When a (101) slab of L10 IrNb (6.9 Å thin film) is calculated with PBEsol (remark: doubtful: the cells may differ in a second way, such as a distortion that only some of them made, so their differences needn't come from the stated change), the workfunction is 4.77 eV.
When a neutral missing iron atom in SnRh2Fe in I4/mmm, tetragonal (supercell size: 32 atoms) is calculated with PBEsol+DMFT, the largest paramagnetic-state d-shell local moment at long times is 2.878 μ_B and the maximum equal-time d-shell moment is 3.012 μ_B.
We ran HSE06 on the (001) surface of CaCoGa4 in Pmma (13.5 Å film) and found that its workfunction is 3.11 eV.
When LaTi7Ni4 in I-4m2 (middle pair) is calculated with optPBE-vdW, the DOS near EF (about ±0.4 eV) is 1.444 states/eV per atom.
When the (010) surface of Rb3LaCl6 in C2/m (8.0 Å film) is calculated with r2SCAN, the valence band maximum below the vacuum level is 6.98 eV.
We ran r2SCAN on the (010) surface of RbKS in Pnma (9.9 Å film) and found that its surface formation energy is 0.32 J/m².
When Cd substituting for Sb in Ti10Al3Sb3 in P-62m (1 in 6) is calculated with HSE06, the substitution energy E_sub is 2.45 eV.
We ran PBEsol on Sb substituting for Cu in ilmenite-type CuVO3 in R-3 (1 in 8) and found that its total magnetic moment per cell is 1.999 μ_B.
When a lead atom occupying an indium lattice site (site 1 of 2) in AlInScN3 in P3m1, trigonal (1-in-6 replacement) is calculated with r2SCAN (remark: doubtful: the moment doesn't fit the electron count, so bands are partly filled on this k-mesh), the theoretical width of the largest electronic gap close to EF is 0.660 eV and the theoretical energy gap between occupied and unoccupied states is 0.000 eV.
When Tl2O6BrCl in R3m, rhombohedral is calculated with PBEsol, the bulk elastic modulus is 19 GPa.
We ran PBEsol on a neutral Te vacancy (next to 4 Sc) in SrSc2Te4 in P21/m (28-atom cell, from the pure elements) and found that its E_f is 3.19 eV.
We ran PBEsol on AgAu5In2 in C2 (remark: doubtful) and found that its DOS near EF (about ±0.4 eV) is 0.332 states/eV per atom.